DFT results

Crystal	Space group	Theory	Transparency bandwidth above the lowest plasmon energy [eV]	Energy width of the hyperbolic regime [eV]	C*	Lightness index L*	red–green coordinate a*	b* value
BaNb3O7	I-4m2, No. 119	r2SCAN	1.63	1.28	68	71	14	67
Li3ZnGa2	I41/amd, No. 141	r2SCAN	0.00	0.00	19	65	-8	-17
Ag2Nb3TeS6	Amm2, No. 38	r2SCAN	0.11	0.06	5	68	2	-5
Cs4BrF2	R-3m	r²SCAN+rVV10	5.58	0.72	25	34	-1	25
AcTe2F	Amm2, No. 38	r²SCAN+rVV10	0.00	2.21	42	76	3	42
YBrF	P4/nmm, No. 129	r²SCAN+rVV10	0.00	0.04	41	66	6	40
CsNb3S6	P-31m, No. 162	r2SCAN	0.00	0.77	27	56	16	22
TlBa2TeO6	Fm-3m	r2SCAN	0.48	0.00	13	41	12	5
Cs2AgBr4	I4/mmm, No. 139	r2SCAN	0.00	0.57	8	34	-4	-7
CaTe3	Im-3m, No. 229	r2SCAN	0.62	0.00	23	96	-5	22
NeHg2SbF6	P2/m, No. 10	r²SCAN+rVV10	1.67	2.83	5	65	0.00	5
CuZnS4	P21/c	r2SCAN	0.70	0.00	11	54	-6	-10